Simulation summary

With r2SCAN, we obtain for SrSn in Cmcm a D_calc of 4.91 g cm⁻³, a decomposition energy ΔE_d (compound minus competing phases) of -77 meV/atom, an E_coh of 3.32 eV/atom and a density of states at the Fermi level of 0.37 per eV per atom. When SrSn (Cmcm) is measured, the density is 5.02 g/cm³ (CrB type, X-ray diffraction). With r2SCAN, we obtain for Co15B16Sb in Cm a D_calc of 7.68 g cm⁻³, a decomposition energy ΔE_d (compound minus competing phases) of 191 meV/atom, an E_coh of 5.47 eV/atom and a density of states at the Fermi level of 0.30 per eV per atom. Calculations on HfZr5N4 in C2/m with r2SCAN yield a D_calc of 7.93 g cm⁻³, a decomposition energy ΔE_d (compound minus competing phases) of 52 meV/atom, an E_coh of 6.97 eV/atom and a density of states at the Fermi level of 0.46 per eV per atom. With r2SCAN, we obtain for C₆H₈N₄ in P2₁/c, monoclinic a D_calc of 1.30 g cm⁻³, a decomposition energy ΔE_d (compound minus competing phases) of 126 meV/atom and an E_coh of 4.72 eV/atom. Calculations on Cu₃Ca₂ in Cmce, orthorhombic with r2SCAN yield a D_calc of 4.56 g cm⁻³, a decomposition energy ΔE_d (compound minus competing phases) of 9 meV/atom, an E_coh of 3.27 eV/atom and a density of states at the Fermi level of 0.48 per eV per atom. Calculations on In₂YTe₄ in R3̄m, rhombohedral with rev-vdW-DF2 yield a D_calc of 5.44 g cm⁻³, a decomposition energy ΔE_d (compound minus competing phases) of 68 meV/atom and a density of states at the Fermi level of 0.43 per eV per atom. With r2SCAN, we obtain for LaCuGa2 in Cmmm a D_calc of 6.96 g cm⁻³, a decomposition energy ΔE_d (compound minus competing phases) of 40 meV/atom, an E_coh of 3.95 eV/atom and a density of states at the Fermi level of 0.65 per eV per atom. Calculations on LiInS2 in R-3m with r2SCAN+rVV10 yield a D_calc of 4.16 g cm⁻³, a decomposition energy ΔE_d (compound minus competing phases) of 11 meV/atom and an E_coh of 3.71 eV/atom. In the lab, LiInS2 (orthorhombic, Pna21) shows a density of 3.54 g/cm³. With r2SCAN+rVV10, we obtain for In2GeSe in I-42d a D_calc of 5.42 g cm⁻³, a decomposition energy ΔE_d (compound minus competing phases) of 15 meV/atom and an E_coh of 3.33 eV/atom. With r2SCAN, we obtain for ZrK₂Te₃ in P2₁/c, monoclinic a D_calc of 4.12 g cm⁻³, a decomposition energy ΔE_d (compound minus competing phases) of -19 meV/atom and an E_coh of 3.59 eV/atom. With r2SCAN, we obtain for Sc3GeN2 in P63/mmc a D_calc of 4.66 g cm⁻³, a decomposition energy ΔE_d (compound minus competing phases) of 47 meV/atom, an E_coh of 5.95 eV/atom and a density of states at the Fermi level of 0.18 per eV per atom. Calculations on K2NaGaP2 in Ibam with r2SCAN+rVV10 yield a D_calc of 2.59 g cm⁻³, a decomposition energy ΔE_d (compound minus competing phases) of -50 meV/atom and an E_coh of 2.79 eV/atom. Experimentally, it has a density of 2.521 g/cm³ (orthorhombic, X-ray density). With r2SCAN, we obtain for Hf₁₅SbN₈ in Imm2, orthorhombic a D_calc of 12.93 g cm⁻³, a decomposition energy ΔE_d (compound minus competing phases) of 218 meV/atom, an E_coh of 6.87 eV/atom and a density of states at the Fermi level of 0.47 per eV per atom. Calculations on Cd2ZnTe3 in Cc with r2SCAN+rVV10 yield a D_calc of 5.77 g cm⁻³, a decomposition energy ΔE_d (compound minus competing phases) of 4 meV/atom and an E_coh of 2.49 eV/atom. With r2SCAN, we obtain for AlYSi in Cmcm, orthorhombic a D_calc of 4.07 g cm⁻³, a decomposition energy ΔE_d (compound minus competing phases) of -10 meV/atom, an E_coh of 4.79 eV/atom and a density of states at the Fermi level of 0.28 per eV per atom. Calculations on potassium pentachloronitrosylruthenate in Pnma, orthorhombic with r2SCAN+rVV10 yield a D_calc of 2.80 g cm⁻³, a decomposition energy ΔE_d (compound minus competing phases) of -5 meV/atom and an E_coh of 3.67 eV/atom.